DFT results

r²SCAN+rVV10 gives monoclinic CsMgFeS3 [C2/m] a largest atomic magnetic moment of 3.46 μB, a Js of 0.00 T and an energetic preference for ferromagnetism over the lowest-lying alternative ordering of -188.4 meV per magnetic atom.

DFT-r2SCAN predicts that La2Ni9Sb [Cmmm] (remark: the magnetic order is undecided) has a largest atomic magnetic moment of 0.26 μB, a Js of 0.07 T, an absolute spin polarisation at the Fermi level of 42 % and an energetic preference for ferromagnetism over the lowest-lying alternative ordering of 2 meV per magnetic atom.